SnInPd4Ca2 (10-10) surface (space group #164), thickness t = 11.8 Å by HSE06 (remark: doubtful: it includes the strain energy of another functional's geometry) -> surface energy 1.1 J/m2
Sc2TiZnN (space group P2/m), In substituting for Zn, 1 in 6 by r²SCAN -> substitution energy -0.6 eV
Co4Nb2V5Hf (space group #139) by r²SCAN (remark: doubtful) -> net magnetic moment 0.4 μB/atom
copper aluminium ditelluride (space group #122), point defect Mo_Cu, 1-in-8 replacement by r²SCAN (remark: doubtful: a missing or small moment may come from starting with too little spin, or none) -> substitution energy 3.8 eV
stannite CZGeSe, point defect Ti_Cu, 1-in-8 replacement by PBEsol+DMFT -> largest lasting moment of a d shell in the paramagnet 1.800 μB, largest instantaneous moment of a d shell 2.117 μB
FeIr2Rh (space group Pmm2), neutral Ir vacancy (next to 4 Fe, 6 Ir and 2 Rh), 32-atom cell by BEEF-vdW (remark: not the ground state) -> density of states within about 0.4 eV of the Fermi level 1.162 states/eV per atom, spin polarisation near the Fermi level -5.39 %, net spin moment of the cell 21.19 μB, largest spin moment on one atom 2.686 μB
V8Ta3Ti (space group #156), point defect Vac_V (q = 0) (site 2 of 4), 36 atoms per supercell by HSE12 -> density of states within about 0.4 eV of the Fermi level 0.737 states/eV per atom
InAuTe2 (space group #49) by r2SCAN+D3(BJ) -> hole mass (harmonic mean over directions) 0.395 m_e
Sn2Pd4ScMg (space group #166), point defect V_Mg (q = 0), 32-atom supercell, elemental reference states by PBEsol -> formation energy 2.0 eV
ordered InP0.5As0.5 (010) surface (space group #26), thickness t = 21.9 Å by r²SCAN -> ionization energy 5.1 eV
Mg2BaGe2, thin (100)-oriented layer, about 9 Å thick, with cadmium in place of the outermost magnesium by PBEsol -> work function 3.4 eV
SnNiTiS3 (space group #11), ultrathin sheet, 3 layers thick by r²SCAN -> work function 4.0 eV
TiRu3RhAl3 (space group P4mm) by SevenNet-0 (machine-learned potential) -> formation energy -0.8 eV/atom
Al7P2As3Sb2 (space group #160), point defect V_Al (q = 0) (site 4 of 7), 56 atoms per supercell by RS-DDH (remark: doubtful: the moment doesn't fit the electron count, so bands are partly filled on this k-mesh) -> calculated widest gap near the Fermi level 0.227 eV, calculated gap between filled and empty levels 0.000 eV, net spin moment of the cell 2 μB, largest spin moment on one atom 0.256 μB
CrFe2Al (space group P4/mmm), (110) surface, 3.9 Å film by rev-vdW-DF2 (remark: doubtful: it includes the strain energy of another functional's geometry) -> surface energy 2.5 J/m2
ReMo2SSe5 (space group #8), ultrathin sheet, 2 layers thick by BEEF-vdW (remark: doubtful) -> work function 4.3 eV
CoPt (space group P4/nmm), (001) surface, 14.4 Å film by PBEsol+DMFT -> largest lasting moment of a d shell in the paramagnet 1.267 μB, largest instantaneous moment of a d shell 1.790 μB, mass enhancement of the quasiparticles 2.844
Ga3Y (space group #166) by HSE06 -> density of states within about 0.4 eV of the Fermi level 0.257 states/eV per atom
InHBr (space group C2/m), (001) surface, 17.9 Å film by PBEsol -> calculated band gap 2.1 eV
AlGa2As3 (space group #119) by r²SCAN -> calculated band gap 1.4 eV
MoVAs4 (010) surface (space group #8), thickness t = 4.9 Å by HSE12s -> work function 4.5 eV
Ti3Zr3C2N4 (space group #25), point defect Hf_Zr (next to 6 N), Hf doping level: 8.33% by HSE03 -> density of states within about 0.4 eV of the Fermi level 0.273 states/eV per atom
HfNAt (space group Pmmn), sheet, 2 layers by SCAN+rVV10 -> electron affinity 3.8 eV
Li2PbSnS2Se2 (space group P2) by PBEsol -> volume 23 Å³/atom
GaCuBe2S4 (space group #121) by r²SCAN -> calculated widest gap near the Fermi level 2.496 eV, calculated gap between filled and empty levels 2.496 eV
Nb2SrBa3O9 (space group #164), point defect Lu_Ba (12-fold site), 1-in-9 replacement by r2SCAN+D3(BJ)-ATM -> net spin moment of the cell 1 μB, largest spin moment on one atom 0.083 μB
PdRhHf4 (100) surface (space group #65), thickness t = 9.2 Å by r²SCAN -> calculated band gap 0.0 eV
Pb3Sc2Ge (space group #6) by PET-MAD-S 1.6 (machine-learned potential) -> volume 24 Å³/atom
TlSe-type InGaSe2 (space group I4/mcm), (100) surface, 4.0 Å film by r²SCAN -> electron affinity 5.3 eV
V2Nb2C3Si (space group P3m1) by r2SCAN+SOC -> density of states within about 0.4 eV of the Fermi level 0.530 states/eV per atom
Sn4TaS7Se3 (space group #156) by rVV10 -> density of states within about 0.4 eV of the Fermi level 0.215 states/eV per atom
Zn5CdSeTe5 (space group #156), point defect F_i (q = 0), 36 atoms per supercell by r²SCAN -> largest shift of a host atom 0.301 Å